HSE06 on r2SCAN geometries run on amorphous InGaZnO₄, Ga atom (bonded to 5 O; 3.97 Å from the defect) at an O vacancy (charge +2; the missing O was bonded to 2 Ga and 1 Zn; nearest metals Zn at 2.1 Å, Ga at 2.4 Å, Zn at 2.9 Å, Ga at 2.9 Å and In at 3.1 Å) (remark: such values missed their lab check; a learned potential made the glass) finished: quadrupole interaction constant C_Q of the ⁷¹Ga nucleus = -23.9 MHz
DFT-HSE06 run on amorphous HfO2 on amorphous InGa3Zn2O8, added F atom (bonded to 3 Hf at 2.20 to 2.31 Å; 2.1 Å into the amorphous HfO2 from the interface) at an O vacancy with added 2 F (charge +2; 1.5 Å into the amorphous HfO2 from the interface) in a stack (remark: one small model of the interface; includes a wider rearrangement of the stack) finished: ground-state F partial charge from intrinsic atomic orbitals = -0.50 e
r2SCAN ΔSCF on r2SCAN+rVV10 geometries run on bare anatase-phase TiO₂ (101) substrate, C atom (bonded to 3 H and Al; one of 2 alike) of intact adsorbed AlMe3, surface coverage 0.86 nm⁻² (remark: not checked against measurements) finished: C 1s XPS chemical shift vs. gas-phase Al(CH3)3 (its C bonded to 3 H and Al) = -1.45 eV, initial-state contribution to ΔEB(C 1s), referenced to the C site with one Al and 3 H neighbors in Al(CH3)3(g) = -0.29 eV, screening contribution to the C 1s CLS relative to gas-phase trimethylaluminum (C bonded to 3 H and Al) = -1.16 eV
r2SCAN-D4//ωB97X-D3(BJ) run on the gas-phase dissociative ionization e⁻ + Mg(EtCp)F → MgF⁺ + EtCp + 2 e⁻ (remark: not checked against measurements) finished: reaction threshold energy from thermochemistry at 0 K = 11.17 eV
harmonic transition-state theory on RPBE//rev-vdW-DF2 run on surface step TiBr₄* + SiI₃* → TiBr₃* + SiBrI₃* at the Si-terminated (021) surface of C49-phase TiSi₂ (axes a < c < b) (remark: the surface itself rearranges; close to its periodic image, so may depend on the cell's size; only an estimate, as no saddle converged; further bonds break past the saddle) finished: log10 of the reverse reaction rate per site in s⁻¹ at unit coverages and 300 °C = 0.4
DFT-PBEsol run on AlN(10-10), with one OH on each top Al and one H on each top N, band of the C-H stretch of CH3 bonded to N (mixed with the antisymmetric C-H stretch of CH3 bonded to N; the 2nd highest in wavenumber of 3 such; one mode per cell) at the reacting site after the step O-H* + Hf(NMe2)4 → O-Hf(NMe2)3* + HNMe2, 0.9 nm² cell (remark: the product may have lower forms) finished: bond length averaged over the stretching bonds = 1.113 Å
HISS run on zinc-blende CdTe (No. 216), antimony incorporated on the cadmium sublattice, overall spin moment 0 μB when the defect charge is +1, 1 μB when it is 0 (remark: one vibration describes it poorly; such values missed their lab check) finished: electron–phonon coupling strength (Huang–Rhys factor) in charge state +1, from the geometry of charge state 0 = 82, effective phonon frequency ħΩ for charge state +1 in the +1/0 configuration coordinate diagram = 10 meV, effective phonon frequency ħΩ for charge state 0 in the +1/0 configuration coordinate diagram = 7 meV, FWHM at 0 K of the luminescence from hole capture by a centre of charge 0 = 0.16 eV
rev-vdW-DF2 run on Rh-substituted IrSi(011) (Si-terminated, one Si → Rh, site depth 2.7 Å), indexed with b < a < c (remark: this method missed its lab check on pure metals; a whole plane shifted sideways, so it may depend on the slab's size; reference state: a whole plane shifted sideways, so it may depend on the slab's size) finished: impurity segregation energy, E(this site) − E(same site type 4.5 Å deep) = 0.32 eV
r2SCAN ΔSCF on r2SCAN+rVV10 geometries run on hydroxylated wurtzite ZnO(101̄0) bearing terminal OH, bridging OH and H₂O at 3.0, 3.0 and 3.0 per nm² respectively, surface Zn atom (bonded to 3 O, and to S of the adsorbate; 1.4 Å below the adsorbate-free surface's top heavy atom) beside reacted EtSH (split into C2H5S (on Zn) and H2O (with OH from the slab, with no bond to the surface)), surface coverage 0.75 nm⁻² (remark: its lab check passed, but had no case like this; other products may be lower) finished: Zn 2p3/2 chemical shift referenced to the substrate's own Zn 2p3/2 line = 0.06 eV, ΔBE_initial(Zn 2p3/2) vs. substrate peak = 0.19 eV, final-state component of the Zn 2p3/2 CLS (referenced to the substrate line) = -0.13 eV
r2SCAN on PBEsol geometries run on Cu (Fm-3m), randomly placed Ge atoms on Cu sites, 5.8 per 100 lattice sites finished: N(EF) = 0.28 states/(eV atom)
DD-PBE0 on HSE06 geometries run on 3C-SiC, magnesium incorporated on the silicon sublattice, 3C phase, S = 3/2 center with net charge +1 e, local symmetry close to Td finished: net unpaired spin on all carbon atoms combined = 2.74 electrons, net unpaired spin on all magnesium atoms combined = 0.15 electrons, net unpaired spin on all silicon atoms combined = 0.11 electrons
PBEsol ΔSCF on r2SCAN+rVV10 geometries run on (111) face of silicon whose topmost atoms each carry a single chlorine atom, C atom (in CH3; bonded to 3 H, and to Si of the surface) of reacted AlMe2(OiPr) (split into C4H10AlClO (with Cl from the slab, with no bond to the surface) and CH3 (on Si)), surface coverage 0.87 nm⁻² (remark: its lab check passed, but had no case like this; other products may be lower) finished: BE(C 1s) relative to E_vac of the surface prior to adsorption (single-line experimental calibration) = 288.89 eV
rev-vdW-DF2 run on Ni_ad on free-standing 1L 2H-MoS₂ at ε_biax = −2% (remark: such values missed their lab check) finished: (1+/0) defect level above the top of the valence band = -0.24 eV, (1+/0) defect level below the bottom of the conduction band = 2.05 eV, charge-state transition energy E(+1/0) on the absolute vacuum scale = -6.30 eV
dielectric-dependent r2SCAN hybrid on r2SCAN geometries run on GaAs (F-43m), Sn on Ga's site at the Ga core of the Frank partial of vacancy type, Burgers vector 1/3⟨111⟩, line along ⟨110⟩, fault plane (111), lowest core structure found, one defect per 16.0 Å of line (remark: the same calculation in r2SCAN missed its lab check in Si; includes the potential of a charged line, which depends on the cell) finished: defect–dislocation interaction energy at defect charge q = +1, with attraction counted as positive = 0.41 eV
r2SCAN+rVV10 run on GaMe3 adsorbed on fluorinated rutile GeO2(110), with 5.6 terminal F and 5.6 bridging F per nm², coverage 0.93 per nm², intact (remark: the gap nearly closes, so it's sensitive to the cell and method) finished: closest bonding distance of adsorbate Ga to surface F = 2.22 Å, largest change in gallium-carbon bond length on adsorption = 0.069 Å
DFT-r2SCAN run on amorphous In₂O₃, O atom (bonded to 4 In at 2.12 to 2.17 Å), defect-free, melt-quenched sample 6 (remark: such values missed their lab check; a learned potential made the glass; the sign means little, as η is near 1) finished: ¹⁷O NMR quadrupolar coupling parameter C_Q = -1.74 MHz, quadrupole asymmetry parameter η = 0.98
DD-PBE0 on HSE06 geometries run on α-quartz SiO₂, gallium–gallium defect pair (Ga_Si–Ga_Si), charge -1, spin 1/2, about C1 symmetry, nucleus: Ga with 4 O at 1.78 to 1.90 Å, part of the defect, 1.9 Å from the atom with the most spin (remark: the isotropic part lacks core polarization) finished: ⁶⁹Ga isotropic hyperfine coupling = -79.3 MHz, anisotropic part (A∥ − a_iso)/2 of the ⁶⁹Ga hyperfine interaction = 1.73 MHz
HSE06 on r2SCAN geometries run on Sn-doped InGaZnO₄ (R3m, 25% of Zn sites substituted, 3.1×10²¹ cm⁻³), periodically doped crystal, Ga and Zn segregated by layer, neutral dopants in a Cs configuration, cell held at the pristine r2SCAN size and shape, no spin-orbit interaction (remark: not checked against measurements; the host is distorted throughout the cell; another form is close in energy, and other methods may prefer it) finished: calculated doped-supercell band gap (filled to empty bands, sampled k-points) = 1.327 eV
HSE06 ΔSCF on r2SCAN+rVV10 geometries run on clean, symmetrically dimerized (2×1) diamond(100) surface, C atom (bonded to H and 2 C, and to C of the surface; one of 3 alike) of intact adsorbed pyridine, surface coverage 0.99 nm⁻² finished: BE(C 1s) relative to E_vac of the surface prior to adsorption (single-line experimental calibration) = 290.63 eV, C 1s chemical shift referenced to the substrate's own C 1s line = -0.37 eV
G0W0@ωB97X-D3(BJ)//ωB97X-D3(BJ) run on gaseous SnCl3(OCH2CF3), name: trichloro(2,2,2-trifluoroethoxo)tin finished: BE of occupied level 1 (levels counted from the highest, degeneracies grouped) = 11.8 eV
ωB97M-V/C-PCM//B3LYP-D4 run on aqueous SiH₂(GeH₃)-GeH₃ + F⁻ reaction (Si–Ge cleavage, SiGe cluster model), extra explicit waters: 6, etchant: 1 M, mechanism: associative (remark: this method missed its lab check; no saddle was found, so a constrained structure stands in for it) finished: G_rel(TS2) at 25 °C (Si–Ge bond rupture, isolated reactants = 0) = 64.4 kJ/mol, Gibbs free energy of TS3 (Si-O bond formation) relative to the separated reactants at 25 °C = 67.0 kJ/mol
r2SCAN-D4//ωB97X-D3(BJ) run on gas-phase dissociative ionization e⁻ + NiCl2(tmeda) → NiCl(tmeda) + Cl⁺ + 2 e⁻, tmeda: tetramethylethylenediamine (remark: not checked against measurements; the double hybrid and the other functionals disagree) finished: reaction threshold energy from thermochemistry at 0 K = 16.84 eV
DFT-r2SCAN run on AlCo (No. 221), [100] tensile test at a constant confining pressure of 4 GPa, other stresses relaxed, stress and strain measured from the hydrostatically compressed state (remark: run without spin, though a magnetic state lies lower at the highest stress) finished: effective elastic modulus of the slowest sound wave at tensile strain ε = 22.5% = 30.5 GPa
ωB97M-V/SMD//B3LYP-D4 run on aqueous Si-O scission with H₃PO₄ as the etching species (Si(OH)₂F-OSi(OH)₃ cluster for SiO₂), 1 M etchant, no further explicit water, associative path (remark: this method missed its lab check) finished: Gibbs free energy of the product complex relative to the separated reactants at 25 °C = 18.7 kJ/mol
PBE0-D3(BJ)//ωB97X-D3(BJ) run on gas-phase dissociative ionization e⁻ + NbF5(NHMe2) → NbF5 + HNMe2⁺ + 2 e⁻ (remark: not checked against measurements) finished: reaction threshold energy from thermochemistry at 0 K = 9.34 eV
harmonic transition-state theory on rev-vdW-DF2 run on reaction Ru(C6H6)(chd)* → Ru(cyclo[CH2CHCHCHCHCH])(C6H6)* + H* on Ru(10-11), chd: 1,3-cyclohexadiene (remark: this method missed its lab check on barriers; an adsorbate's ring lies on the surface, and has nearly left its metal) finished: log10 of the reverse reaction rate per site in s⁻¹ at unit coverages and 300 °C = -25.0
DFT-HSE06 run on monoclinic ZrO2 (P21/c), Ga on Zr's site next to Si on Zr's site, charge 0, spin 1/2, about C1 symmetry, nucleus: Zr with 7 O at 2.06 to 2.22 Å, 2.22 Å from the atom with the most spin (remark: a lower, rearranged state exists) finished: CQ(⁹¹Zr) = -46.8 MHz, η = 0.41, spin density integrated over the atom's Voronoi cell = -0.013 electrons, net s-electron spin within the atom's projector augmented-wave sphere = -0.002 electrons, Np↑ − Np↓ in the atom's PAW sphere = -0.001 electrons, integrated d spin density inside the atomic PAW sphere = -0.008 electrons
RPBE on r2SCAN geometries run on RuSi (No. 221), vacancy-assisted tantalum migration, substituting for Si, as a complex with a vacant Si site (remark: the same calculation in r2SCAN missed its lab check; may not be converged with the cell's size) finished: Ea for diffusion at constant cv = 3.75 eV
r2SCAN+rVV10 with PBEsol's Born charges and ε∞ run on perovskite-phase PbTiO₃, (111) film, in-plane biaxial strain of +2%, s.g. Cm, pseudocubic lattice vectors a ≤ b ≤ c, one domain, T = 0 K, at fixed strain (remark: this method missed its lab check; the cell is polar, so this may be a frozen ferroelectric's response) finished: effective out-of-plane k value over ±1 MV/cm = 162, induced OOP polarization at 1 MV/cm (dielectrically stiffer sense) = 13.12 μC cm⁻², ESD (1 MV/cm, field normal to film, stiffer sense) = 6.44 J/cm³
TASK run on an S vacancy with added H near the interface of amorphous Al2O3 on monolayer MoS2, 1.5 Å into the monolayer MoS2 from interface 1 (remark: one site in one model; the passivant doesn't stay bonded at the defect; its depth differs with its charge; the same calculation in HSE06 missed its lab check) finished: trap energy above the valence band of 1L MoS₂, +1/0 transition = 0.76 eV
LAK ΔSCF on r2SCAN geometries run on indium zinc oxide (amorphous, 2 In per 1 Zn), O atom (neighbours Zn at 1.98 Å (which has 4 O), Zn at 2.00 Å (4 O), Zn at 2.16 Å (4 O), In at 2.20 Å (5 O); 1.61 Å from the defect) at an O vacancy (charge +2; the missing O was bonded to 1 In and 3 Zn; nearest metals Zn at 1.8 Å, Zn at 2.0 Å, In at 2.7 Å, Zn at 2.7 Å and In at 3.3 Å) (remark: not checked against measurements; a learned potential made the glass; without the cell's charged background, about 0.2 eV higher per unit of positive charge) finished: O 1s chemical shift in binding energy, referenced to the average of all O sites in the defect-free film = 0.75 eV
DFT-HSE06 run on monoclinic HfO2 (P21/c), Nb on Hf's site next to Si on Hf's site, net spin 1 μB at charge +2 and 0 μB at charge +1 (remark: the same atoms are lower as another defect; the host also self-traps holes; from an extrapolated curve; such barriers missed their lab check, and real ones can be far lower) finished: Marcus-theory energy barrier to hole capture, initial charge +1 = 0.14 eV